{"formula": "UCu₂Ba₂S₅", "sg": "C2/m", "xc": "r²SCAN", "bulk modulus [GPa]": 56}
{"formula": "Ru₅V₄Hf", "sg": "P4/mmm", "xc": "r²SCAN", "bulk modulus [GPa]": 238}